- cubic Pb$_4$Bi$_3$ (space group I$\bar{4}$3d): HSE06, intrinsic part, bands filled at 300 K spin-Hall conductivity (SHC) at the HSE06 level 1090 ħ/e S/cm, collinear spin Hall conductivity from HSE06 with spins parallel to the spin current 0 ħ/e S/cm
- triclinic Be$_4$NbVN$_6$ (space group P1): DFT (r2SCAN) calculated band gap 1.38 eV